[PBE+U] SrCeO3 (space group P3m1): calculated Eg = 2.18 eV
[DFT-PBE] AlNbO₄ (space group #115), pressurized to 10 GPa: calculated Eg = 2.30 eV